When the reaction C3H7Cl2Si* + H2O → C3H8Cl2OSi + H* at a full inhibitor layer of trichloro(propyl)silane (bound by Si(nPr)Cl3 + H* → SiC3H7Cl2* + HCl; 2.5 per nm²) on amorphous HfO₂ film surface with an areal OH density of 6.7/nm² (supercell area 1.19 nm², p_gas = 10 Pa) is calculated with transition-state theory on ωB97M-V//r²SCAN+rVV10 (remark: r2SCAN+rVV10 missed its lab check on layers' densities and losses; a higher saddle may lie on the way; a lower path may exist; one patch of a glass that a learned potential made; other bonds change too; the loss may only thin the layer; with estimated vibrations), the lg(r_net / s⁻¹) per site, competing pathways excluded, T = 150 °C is -10.8, the lg(r_net / s⁻¹) per site, competing pathways excluded, T = 250 °C is -8.7, the lg(r_net / s⁻¹) per site, competing pathways excluded, T = 350 °C is -7.3 and the lg(r_net / s⁻¹) per site, competing pathways excluded, T = 450 °C is -6.2.

When an In atom (bonded to 6 O; 3.35 Å from the defect) at an O vacancy (charge +2; the missing O was bonded to 1 In and 2 Ga; nearest metals Ga at 1.6 Å, Ga at 2.1 Å, In at 2.3 Å, In at 3.3 Å and Zn at 3.6 Å) in amorphous InGaZnO4 (cooled at 270 K/ps) is calculated with LAK on r²SCAN geometries (remark: such values missed their lab check, which had only other elements; a learned potential made the glass; includes a lasting rearrangement of the glass), the ¹¹⁵In quadrupole coupling C_Q (eQV_zz/h) is 176 MHz.